reaction Ti(C6H6)* → Ti(cyclo[CCHCHCHCHCH])* + H* on Al-terminated Al3Ti(110)
functional: harmonic transition-state theory on rev-vdW-DF2
remark: this method missed its lab check on barriers
log10 of the forward rate constant in s⁻¹ (200 °C): -4.6
log10 of the forward rate constant in s⁻¹ (300 °C): -1.6
log10 of the forward rate constant in s⁻¹ (400 °C): 0.5
log10 of the backward rate constant in s⁻¹ (300 °C, per site at unit coverages): 4.5

MoF6* + BH2* → MoF5* + BH2F* on Mo(110)
functional: harmonic transition-state theory on optB88-vdW//rev-vdW-DF2
remark: the same calculation in rev-vdW-DF2 missed its lab check on barriers; an adsorbed state has a lower form, perhaps behind a barrier; the path may rise further; a lower minimum lies just before the saddle; only an estimate, as no saddle converged; further bonds break past the saddle
log10 of the forward rate constant in s⁻¹ (200 °C, per site at unit coverages): 11.4
log10 of the forward rate constant in s⁻¹ (300 °C, per site at unit coverages): 11.7
log10 of the forward rate constant in s⁻¹ (400 °C, per site at unit coverages): 11.8

surface reaction cyclo[C(CHCH3)CCHCHCH]* → cyclo[C(CHCH3)CCCHCH]* + H* over the Si-terminated (111) plane of NiSi2
functional: harmonic transition-state theory on optB88-vdW//rev-vdW-DF2
remark: the same calculation in rev-vdW-DF2 missed its lab check on barriers
log10 of the forward rate constant in s⁻¹ (200 °C): -0.3
log10 of the forward rate constant in s⁻¹ (300 °C): 2.1
log10 of the forward rate constant in s⁻¹ (400 °C): 3.8
log10 of the backward rate constant in s⁻¹ (300 °C, per site at unit coverages): 4.7

loss of one O atom from adsorbed CH3CO to the Ni(111) surface, leaving CH3C* and O*
functional: harmonic transition-state theory on rev-vdW-DF2
remark: this method missed its lab check on barriers
log10 of the forward rate constant in s⁻¹ (200 °C): 2.9
log10 of the forward rate constant in s⁻¹ (300 °C): 4.6
log10 of the forward rate constant in s⁻¹ (400 °C): 5.8
log10 of the backward rate constant in s⁻¹ (300 °C, per site at unit coverages): 0.3

the reaction Ir(EtCp)(chd)* → Ir(EtCp)* + chd* on Ir(111) precovered with 1.2 (EtCp) per nm², 1.61 nm² cell, chd: 1,3-cyclohexadiene
functional: harmonic transition-state theory on rev-vdW-DF2
remark: this method missed its lab check on clean surfaces' barriers; may be too fast, as any rise to the separated fragments isn't counted
log10 of the forward rate constant in s⁻¹ (200 °C): -16.7
log10 of the forward rate constant in s⁻¹ (300 °C): -11.8
log10 of the forward rate constant in s⁻¹ (400 °C): -8.3
log10 of the reaction probability per collision from the gas (300 °C, if the layer doesn't block it): -21.0

decomposition of surface-bound RuCl(CO)2 to RuCl(CO)* and CO* on Ru/Si-terminated CsCl-type RuSi (110)
functional: harmonic transition-state theory on optB88-vdW//rev-vdW-DF2
remark: the same calculation in rev-vdW-DF2 missed its lab check on barriers
log10 of the forward rate constant in s⁻¹ (200 °C): 4.5
log10 of the forward rate constant in s⁻¹ (300 °C): 5.9
log10 of the forward rate constant in s⁻¹ (400 °C): 6.9
log10 of the backward rate constant in s⁻¹ (300 °C, per site at unit coverages): 4.6

reaction RuCp2* → Ru(Cp)* + (Cp)* on Al-terminated RuAl(100)
functional: harmonic transition-state theory on RPBE//rev-vdW-DF2
remark: the saddle is mainly another motion than the bond's breaking; the reactant is unbound in this method, so this means little
log10 of the forward rate constant in s⁻¹ (200 °C): -8.6
log10 of the forward rate constant in s⁻¹ (300 °C): -5.1
log10 of the forward rate constant in s⁻¹ (400 °C): -2.5

the reaction BN* → B* + N* on Si-terminated tetragonal MoSi2(112)
functional: harmonic transition-state theory on optB88-vdW//rev-vdW-DF2
remark: the same calculation in rev-vdW-DF2 missed its lab check on barriers; the surface itself rearranges
log10 of the forward rate constant in s⁻¹ (200 °C): -0.7
log10 of the forward rate constant in s⁻¹ (300 °C): 1.7
log10 of the forward rate constant in s⁻¹ (400 °C): 3.4

reaction Ru(CH2CHCHCH2)(PhEt)* → Ru(cyclo[C(CHCH3)CHCHCHCHCH])(CH2CHCHCH2)* + H* on Ru(0001) precovered with 7.5 H per nm², 1.59 nm² cell, PhEt: ethylbenzene
functional: harmonic transition-state theory on optB88-vdW//rev-vdW-DF2
remark: the same calculation in rev-vdW-DF2 missed its lab check on clean surfaces' barriers; may be too fast, as any rise to the separated fragments isn't counted
log10 of the forward rate constant in s⁻¹ (200 °C): 8.9
log10 of the forward rate constant in s⁻¹ (300 °C): 9.6
log10 of the forward rate constant in s⁻¹ (400 °C): 10.1
log10 of the reaction probability per collision from the gas (300 °C, if the layer doesn't block it): 0.0

reaction Ta(N(CH3)2)3N* → Ta(N(CH3)2)3* + N* on N-terminated ε-TaN(10-11)
functional: harmonic transition-state theory on optB88-vdW//rev-vdW-DF2
remark: the same calculation in rev-vdW-DF2 missed its lab check on barriers; a lower path, on which other bonds change too, may exist
log10 of the forward rate constant in s⁻¹ (200 °C): -9.9
log10 of the forward rate constant in s⁻¹ (300 °C): -6.0
log10 of the forward rate constant in s⁻¹ (400 °C): -3.3
log10 of the backward rate constant in s⁻¹ (300 °C, per site at unit coverages): 1.2

the reaction Co(CH3N(CH3)CH2CHN(CH3)CH3)Cl* → Co(CH3N(CH3)CH2CHN(CH3)CH3)* + Cl* on Co(0001)
functional: harmonic transition-state theory on r2SCAN+rVV10//rev-vdW-DF2
remark: the same calculation in rev-vdW-DF2 missed its lab check on barriers; its magnetic state may differ from rev-vdW-DF2's
log10 of the forward rate constant in s⁻¹ (200 °C): 10.9
log10 of the forward rate constant in s⁻¹ (300 °C): 11.2
log10 of the forward rate constant in s⁻¹ (400 °C): 11.4
log10 of the backward rate constant in s⁻¹ (300 °C, per site at unit coverages): 10.1

the reaction SiClI3* → SiI3* + Cl* on Si-terminated tetragonal WSi2(112)
functional: harmonic transition-state theory on rev-vdW-DF2
remark: this method missed its lab check on barriers; an adsorbate has partly split
log10 of the forward rate constant in s⁻¹ (200 °C): 8.5
log10 of the forward rate constant in s⁻¹ (300 °C): 9.2
log10 of the forward rate constant in s⁻¹ (400 °C): 9.7